{"compound": "Cd5STe4", "space_group": "Imm2, No. 44", "system": "(100) slab, 4.5 Å slab", "method": "HSE06", "valence band maximum below the vacuum level [eV]": 6.01}